Compound	Space group	System	Functional	Remark	Principal ¹⁷O hyperfine value (smallest in size) [MHz]	Principal ¹⁷O hyperfine value (middle in size) [MHz]	Principal ¹⁷O hyperfine value (largest in size) [MHz]	Core-polarization part of the isotropic ¹⁷O hyperfine coupling [MHz]
monoclinic ZrO2	P21/c	Nb on Zr's site next to Y on Zr's site, charge +1, spin 1/2, about C1 symmetry, nucleus: O with 3 Zr at 2.03 to 2.17 Å, 2.77 Å from the atom with the most spin	HSE	-	0.14	-0.24	-28.7	8.04
tetragonal SrTiO₃	-	Mg–H complex (Mg_Ti–Hᵢ), charge 0, spin 1/2, about C1 symmetry, nucleus: O with 1 Ti at 2.02 Å, 1 Mg at 2.05 Å and 3 Sr at 2.77 to 2.81 Å, with the most spin	HSE	this charge is never the stable one; some of the distortion may be the host's own	72.8	73.8	-263	96.0
cubic Y2O3	Ia-3	F on O's site next to a vacancy of Y, charge -1, spin 1/2, on the Y site with 6 O at a mean 2.28 Å, about C1 symmetry, nucleus: O with 4 Y at 2.27 to 2.37 Å, 2.76 Å from the atom with the most spin	HSE	this charge is never the stable one	1.32	1.37	-20.5	6.05
InGaZnO4	P2/m	W on In's site, Ga and Zn ordered in rows, charge +1, spin 1, on the In site with 6 O at a mean 2.19 Å, about C2h symmetry, nucleus: O with 1 Ga at 1.95 Å and 3 In at 2.20 to 2.24 Å, 3.99 Å from the atom with the most spin, mean of 2 alike	HSE	sensitive to the k-mesh	-3.05	-4.08	-4.39	0.54